DFT results

rev-vdW-DF2 gives Mo(NH2)(HI)I3/β-Mo2N(001) (mixed Mo/N termination) (remark: the program warned about an electronic state; some starts fell apart, so it may be short-lived) a shortest bond from adsorbate Mo to surface Mo of 2.83 Å, a shortest bond from adsorbate I to surface Mo of 2.76 Å, a shortest bond from adsorbate N to surface Mo of 2.13 Å, a longest Mo-I bond length within the adsorbate of 2.96 Å, a I-H bond length within the adsorbate of 1.65 Å and a Mo-N bond length within the adsorbate of 2.13 Å.
rev-vdW-DF2 gives MoO((CH3)3CN) adsorbed on the Mo(110) surface (remark: a ligand is bound by another atom than usual) a shortest bond from adsorbate Mo to surface Mo of 2.41 Å, a shortest bond from adsorbate N to surface Mo of 2.09 Å, a shortest bond from adsorbate O to surface Mo of 2.10 Å, a longest C-C bond length within the adsorbate of 1.54 Å, a Mo-C bond length within the adsorbate of 2.49 Å and a longest Mo-H bond length within the adsorbate of 2.17 Å.
rev-vdW-DF2 gives adsorbed MoO2Cl2 on Si-terminated tetragonal MoSi2(112) (remark: some starts fell apart, so it may be short-lived) a shortest bond from adsorbate Mo to surface Mo of 2.47 Å, a shortest bond from adsorbate Mo to surface Si of 2.70 Å, a shortest bond from adsorbate O to surface Si of 1.66 Å, a longest Mo-Cl bond length within the adsorbate of 2.39 Å and a longest Mo-O bond length within the adsorbate of 1.97 Å.
rev-vdW-DF2 gives Mo((CH3)3CN)2(CH3NCH2)(N(CH3)2) adsorbed on Si-terminated Mo3Si(110) a shortest bond from adsorbate Mo to surface Mo of 2.74 Å, a shortest bond from adsorbate Mo to surface Si of 2.81 Å, a shortest bond from adsorbate C to surface Mo of 2.23 Å, a shortest bond from adsorbate N to surface Si of 1.81 Å, a shortest bond from adsorbate N to surface Mo of 2.13 Å and a longest Mo-N bond length within the adsorbate of 2.33 Å.